DFT results

When monoclinic beryllium metaphosphate (space group P21/c, No. 14) is calculated with r²SCAN (remark: without LO-TO splitting), the highest optical phonon frequency at Γ is 1335 cm^-1. When trigonal PdAgTeO6 (space group P-31c, No. 163) is calculated with r²SCAN (remark: has imaginary modes; without LO-TO splitting), the highest optical phonon frequency at Γ is 646 cm^-1. When orthorhombic MnLa2O2Se2 (space group Cmc21, No. 36) is calculated with r²SCAN (remark: without LO-TO splitting), the highest optical phonon frequency at Γ is 544 cm^-1. We ran r²SCAN on Hf7ZrO16 (space group I-4m2) (remark: without LO-TO splitting) and found that its highest optical phonon frequency at Γ is 731 cm^-1. When orthorhombic Cu2BaTe2 (space group Pnma, No. 62) is calculated with r²SCAN+rVV10 (remark: without LO-TO splitting), the highest optical phonon frequency at Γ is 172 cm^-1. We ran r²SCAN on orthorhombic SmNaGeO4 (space group Pnma, No. 62) (remark: without LO-TO splitting) and found that its highest optical phonon frequency at Γ is 833 cm^-1. When monoclinic FeAlO5P (space group P21/c, No. 14) is calculated with r²SCAN+U (remark: without LO-TO splitting), the highest optical phonon frequency at Γ is 1178 cm^-1. When orthorhombic magnesium selenate (space group Cmce, No. 64) is calculated with r²SCAN (remark: without LO-TO splitting), the highest optical phonon frequency at Γ is 975 cm^-1.